{"formula": "low-density amorphous structure of InGaZnO4 at 5.24 grams per cubic centimetre", "case": "In atom (bonded to 5 O; 2.56 Å from the defect) at an O vacancy with one H 3.9 Å away (charge -1; as H on metal; the missing O was bonded to 2 In and 1 Ga; the metals nearest to the vacant site are In at 1.6 Å, In at 2.0 Å, In at 2.9 Å, In at 3.5 Å and Ga at 3.5 Å)", "xc": "HSE06 on r2SCAN geometries", "remark": "such values missed their lab check, which had only other elements; a learned potential made the glass; metals trap two of the electrons, and in HSE06 such forms are almost never as stable as charge +1", "quadrupole coupling C_Q of ¹¹⁵In [MHz]": 357}
{"formula": "a-In–Ga–Zn–O with cation ratio In:Ga:Zn = 2:1:3", "case": "In atom (bonded to 6 O; 2.71 Å from the defect) at interstitial H (charge +1; as a hydroxyl; nearest metals In at 2.5 Å, In at 2.6 Å, Ga at 2.6 Å, Zn at 2.7 Å and In at 2.7 Å)", "xc": "HSE06 on r2SCAN geometries", "remark": "such values missed their lab check, which had only other elements; a learned potential made the glass", "quadrupole coupling C_Q of ¹¹⁵In [MHz]": 219}
{"formula": "a-In–Ga–Zn–O with cation ratio In:Ga:Zn = 5:1:3", "case": "In atom (bonded to 5 O; 2.18 Å from the defect) at an O vacancy holding one H (charge -1; as H on metal; the missing O was bonded to 4 In; nearest metals In at 1.7 Å, In at 1.8 Å, In at 2.2 Å, In at 2.4 Å and Zn at 3.2 Å)", "xc": "HSE06 on r2SCAN geometries", "remark": "such values missed their lab check, which had only other elements; a learned potential made the glass; it may ionize in a larger cell; metals trap two of the electrons, and in HSE06 such forms are almost never as stable as charge +1", "quadrupole coupling C_Q of ¹¹⁵In [MHz]": 203}
{"formula": "a-In–Ga–Zn–O with cation ratio In:Ga:Zn = 10:1:1", "case": "In atom (bonded to 5 O at 2.09 to 2.24 Å), no defects, quench #6", "xc": "r2SCAN with semicore states", "remark": "such values missed their lab check, which had only other elements; a learned potential made the glass", "quadrupole coupling C_Q of ¹¹⁵In [MHz]": 356}
{"formula": "a-InGaO (In:Ga = 3:1)", "case": "In atom (bonded to 6 O; 2.97 Å from the defect) at interstitial H (charge -1; as H on metal; nearest metals In at 1.8 Å, In at 1.9 Å, In at 3.0 Å, In at 3.1 Å and In at 3.1 Å)", "xc": "LAK on r2SCAN geometries", "remark": "such values missed their lab check, which had only other elements; a learned potential made the glass; usually not the lowest form at this charge", "quadrupole coupling C_Q of ¹¹⁵In [MHz]": 207}
{"formula": "a-InGaO (In:Ga = 2:1)", "case": "In atom (neighbours O at 2.08, 2.10, 2.20 and 2.25 Å; H at 1.79 Å; nearest metal In at 3.17 Å; 1.79 Å from the defect) at interstitial H (charge -1; as H on metal; nearest metals In at 1.8 Å, In at 2.3 Å, Ga at 2.5 Å, In at 3.2 Å and Ga at 3.5 Å)", "xc": "r²SCAN", "remark": "such values missed their lab check, which had only other elements; a learned potential made the glass; usually not the lowest form at this charge", "quadrupole coupling C_Q of ¹¹⁵In [MHz]": 224, "field-gradient asymmetry η": 0.62}
{"formula": "amorphous In-Ga-Zn oxide (In:Ga:Zn = 1:2:1)", "case": "In atom (bonded to 6 O; 3.76 Å from the defect) at an O vacancy with one H 3.9 Å away (charge -1; as H on metal; the missing O was bonded to 2 Ga and 1 Zn; the metals nearest to the vacant site are Ga at 1.3 Å, Ga at 2.1 Å, In at 2.1 Å, Ga at 3.3 Å and Ga at 3.4 Å)", "xc": "LAK on r2SCAN geometries", "remark": "such values missed their lab check, which had only other elements; a learned potential made the glass; metals trap two of the electrons, and in HSE06 such forms are almost never as stable as charge +1", "quadrupole coupling C_Q of ¹¹⁵In [MHz]": 223}
{"formula": "a-InGaO (In:Ga = 1:1)", "case": "In atom (bonded to 5 O; 3.38 Å from the defect) at an O vacancy with one H 2.1 Å away (charge -1; as H on metal; the missing O was bonded to 2 In and 1 Ga; the metals nearest to the vacant site are Ga at 1.6 Å, In at 2.0 Å, In at 2.2 Å, In at 3.7 Å and Ga at 3.7 Å)", "xc": "r²SCAN", "remark": "such values missed their lab check, which had only other elements; a learned potential made the glass; it may ionize in a larger cell; metals trap two of the electrons, and in HSE06 such forms are almost never as stable as charge +1", "quadrupole coupling C_Q of ¹¹⁵In [MHz]": 176, "field-gradient asymmetry η": 0.64}
{"formula": "a-In–Ga–Zn–O with cation ratio In:Ga:Zn = 1:1:4", "case": "In atom (bonded to 6 O; 3.56 Å from the defect) at an O vacancy with one H 3.6 Å away (charge -1; as H on metal; the missing O was bonded to 2 In and 2 Zn; the metals nearest to the vacant site are In at 1.8 Å, In at 2.1 Å, Zn at 2.3 Å, Zn at 2.4 Å and In at 3.5 Å)", "xc": "r²SCAN", "remark": "such values missed their lab check, which had only other elements; a learned potential made the glass; it may ionize in a larger cell; metals trap two of the electrons, and in HSE06 such forms are almost never as stable as charge +1", "quadrupole coupling C_Q of ¹¹⁵In [MHz]": 190, "field-gradient asymmetry η": 0.66}
{"formula": "a-In–Ga–Zn–O with cation ratio In:Ga:Zn = 3:2:1", "case": "In atom (with a share of the trapped electrons; neighbours O at 2.27, 2.29, 2.31 and 2.42 Å; nearest metal Ga at 2.85 Å; 1.67 Å from the defect) at an O vacancy holding one H (charge -1; as H on metal; the missing O was bonded to 1 In, 1 Ga and 1 Zn; nearest metals In at 1.7 Å, Ga at 1.8 Å, Ga at 2.7 Å, Ga at 3.1 Å and In at 3.7 Å)", "xc": "r²SCAN", "remark": "such values missed their lab check, which had only other elements; a learned potential made the glass; metals trap two of the electrons, and in HSE06 such forms are almost never as stable as charge +1; includes a lasting rearrangement of the glass", "quadrupole coupling C_Q of ¹¹⁵In [MHz]": -237, "field-gradient asymmetry η": 0.24}
{"formula": "a-InGaO (In:Ga = 1:5)", "case": "In atom (with a share of the trapped electrons; neighbours O at 2.17, 2.21, 2.24, 2.32 and 2.33 Å; nearest metal Ga at 2.66 Å; 1.94 Å from the defect) at an O vacancy holding one H (charge -1; as H on metal; the missing O was bonded to 1 In and 2 Ga; nearest metals Ga at 1.7 Å, In at 1.9 Å, Ga at 2.1 Å, Ga at 3.1 Å and Ga at 3.6 Å)", "xc": "r²SCAN", "remark": "such values missed their lab check, which had only other elements; a learned potential made the glass; metals trap two of the electrons, and in HSE06 such forms are almost never as stable as charge +1", "quadrupole coupling C_Q of ¹¹⁵In [MHz]": -242, "field-gradient asymmetry η": 0.52}
{"formula": "amorphous In-Ga-Zn oxide (In:Ga:Zn = 5:1:6)", "case": "In atom (bonded to 5 O at 2.05 to 2.29 Å), defect-free, quenched sample 6", "xc": "LAK on r2SCAN geometries", "remark": "such values missed their lab check, which had only other elements; a learned potential made the glass; the sign means little, as η is near 1", "quadrupole coupling C_Q of ¹¹⁵In [MHz]": 274}
{"formula": "amorphous In2O3", "case": "In atom (neighbours O at 2.14, 2.15, 2.16, 2.18 and 2.34 Å; H at 1.96 Å; nearest metal In at 3.25 Å; 1.96 Å from the defect) at an O vacancy holding two H (charge +2; as one H on metal and a hydroxyl; the missing O was bonded to 4 In; nearest metals In at 2.1 Å, In at 2.1 Å, In at 2.4 Å, In at 2.6 Å and In at 3.5 Å)", "xc": "r²SCAN", "remark": "such values missed their lab check, which had only other elements; a learned potential made the glass", "quadrupole coupling C_Q of ¹¹⁵In [MHz]": 137, "field-gradient asymmetry η": 0.51}
{"formula": "a-InGaO (In:Ga = 1:2)", "case": "In atom (bonded to 5 O at 2.03 to 2.32 Å), no defects, quench #7", "xc": "LAK on r2SCAN geometries", "remark": "such values missed their lab check, which had only other elements; a learned potential made the glass", "quadrupole coupling C_Q of ¹¹⁵In [MHz]": -256}
{"formula": "a-InZnO (In:Zn = 1:5)", "case": "In atom (bonded to 4 O and 1 H; to 4 O without the defect; 1.90 Å from the defect) at interstitial H (charge -1; as H on metal; nearest metals Zn at 1.7 Å, In at 1.9 Å, In at 2.8 Å, Zn at 2.8 Å and Zn at 2.9 Å)", "xc": "r²SCAN", "remark": "such values missed their lab check, which had only other elements; a learned potential made the glass; usually not the lowest form at this charge", "quadrupole coupling C_Q of ¹¹⁵In [MHz]": 173, "field-gradient asymmetry η": 0.31}
{"formula": "amorphous In-Zn oxide (In:Zn = 5:1)", "case": "In atom (bonded to 5 O at 2.08 to 2.21 Å), defect-free, quenched sample 6", "xc": "LAK on r2SCAN geometries", "remark": "such values missed their lab check, which had only other elements; a learned potential made the glass", "quadrupole coupling C_Q of ¹¹⁵In [MHz]": 214}
{"formula": "a-InZnO (In:Zn = 2:1)", "case": "In atom (bonded to 5 O; to 6 O without the defect; 2.31 Å from the defect) at an O vacancy (charge +2; the missing O was bonded to 3 In and 1 Zn; nearest metals In at 2.3 Å, In at 2.5 Å, In at 2.6 Å, In at 2.8 Å and Zn at 2.9 Å)", "xc": "r²SCAN", "remark": "such values missed their lab check, which had only other elements; a learned potential made the glass; includes a lasting rearrangement of the glass", "quadrupole coupling C_Q of ¹¹⁵In [MHz]": -148, "field-gradient asymmetry η": 0.19}
{"formula": "a-InZnO (In:Zn = 1:2)", "case": "In atom (with a share of the trapped electrons; neighbours O at 2.09, 2.09, 2.10 and 2.20 Å; nearest metal In at 2.79 Å; 5.31 Å from the defect) at interstitial H (charge -1; as a hydroxyl; nearest metals Zn at 2.3 Å, Zn at 2.4 Å, In at 2.8 Å, Zn at 3.0 Å and In at 3.0 Å)", "xc": "HSE06 on r2SCAN geometries", "remark": "such values missed their lab check, which had only other elements; a learned potential made the glass; it may ionize in a larger cell; metals trap two of the electrons, and in HSE06 such forms are almost never as stable as charge +1", "quadrupole coupling C_Q of ¹¹⁵In [MHz]": 324, "field-gradient asymmetry η": 0.33}
{"formula": "amorphous In-Ga-Zn oxide (In:Ga:Zn = 1:3:6)", "case": "In atom (bonded to 6 O; 3.37 Å from the defect) at interstitial H (charge +1; as a hydroxyl; nearest metals Ga at 2.4 Å, Ga at 2.5 Å, Zn at 2.8 Å, In at 3.4 Å and Zn at 3.5 Å)", "xc": "r²SCAN", "remark": "such values missed their lab check, which had only other elements; a learned potential made the glass", "quadrupole coupling C_Q of ¹¹⁵In [MHz]": 105, "field-gradient asymmetry η": 0.65}
{"formula": "a-In–Ga–Zn–O with cation ratio In:Ga:Zn = 3:1:1", "case": "In atom (bonded to 5 O; to 6 O without the defect; 2.56 Å from the defect) at an O vacancy with one H 2.7 Å away (charge -1; as H on metal; the missing O was bonded to 4 In; the metals nearest to the vacant site are In at 1.9 Å, In at 2.3 Å, In at 2.6 Å, In at 2.7 Å and In at 2.8 Å)", "xc": "LAK on r2SCAN geometries", "remark": "such values missed their lab check, which had only other elements; a learned potential made the glass; it may ionize in a larger cell; metals trap two of the electrons, and in HSE06 such forms are almost never as stable as charge +1", "quadrupole coupling C_Q of ¹¹⁵In [MHz]": -270}
{"formula": "a-InZnO (In:Zn = 1:1)", "case": "In atom (bonded to 6 O; 3.34 Å from the defect) at interstitial H (charge -1; as a hydroxyl; nearest metals In at 2.5 Å, In at 2.5 Å, In at 2.7 Å, Zn at 2.8 Å and In at 2.9 Å)", "xc": "LAK on r2SCAN geometries", "remark": "such values missed their lab check, which had only other elements; a learned potential made the glass; it may ionize in a larger cell; metals trap two of the electrons, and in HSE06 such forms are almost never as stable as charge +1", "quadrupole coupling C_Q of ¹¹⁵In [MHz]": 147}
{"formula": "a-In–Ga–Zn–O with cation ratio In:Ga:Zn = 2:3:1", "case": "In atom (neighbours O at 2.13, 2.16, 2.18, 2.19, 2.26 and 2.26 Å; nearest metal Zn at 2.86 Å; 2.67 Å from the defect) at interstitial H (charge +1; as a hydroxyl; nearest metals Ga at 2.6 Å, Zn at 2.6 Å, In at 2.7 Å, In at 2.7 Å and In at 2.7 Å)", "xc": "HSE06 on r2SCAN geometries", "remark": "such values missed their lab check, which had only other elements; a learned potential made the glass; the structure isn't a minimum in HSE06; includes a lasting rearrangement of the glass", "quadrupole coupling C_Q of ¹¹⁵In [MHz]": 159, "field-gradient asymmetry η": 0.56}
{"formula": "a-In–Ga–Zn–O with cation ratio In:Ga:Zn = 2:1:1", "case": "In atom (bonded to 5 O; 3.51 Å from the defect) at an O vacancy holding one H (charge -1; as H on metal; the missing O was bonded to 1 In, 1 Ga and 1 Zn; nearest metals Ga at 1.5 Å, In at 1.8 Å, Zn at 2.1 Å, In at 3.6 Å and In at 3.6 Å)", "xc": "r²SCAN", "remark": "such values missed their lab check, which had only other elements; a learned potential made the glass; it may ionize in a larger cell; metals trap two of the electrons, and in HSE06 such forms are almost never as stable as charge +1", "quadrupole coupling C_Q of ¹¹⁵In [MHz]": 176, "field-gradient asymmetry η": 0.81}
{"formula": "amorphous In-Zn oxide (In:Zn = 1:3)", "case": "In atom (bonded to 6 O; to 5 O without the defect; 3.56 Å from the defect) at an O vacancy holding one H (charge +1; as H on metal; the missing O was bonded to 3 In and 1 Zn; nearest metals In at 2.0 Å, In at 2.3 Å, Zn at 2.6 Å, In at 2.7 Å and In at 3.6 Å)", "xc": "HSE06 on r2SCAN geometries", "remark": "such values missed their lab check, which had only other elements; a learned potential made the glass", "quadrupole coupling C_Q of ¹¹⁵In [MHz]": -230}